Computed values

| Formula | Symmetry | Theory | Calculated direct gap Eg^dir [eV] |
|---|---|---|---|
| BaCu2O3 | #141 | r²SCAN+rVV10 | 1.14 |
| ThRhSb | F-43m | HSE06 | 1.65 |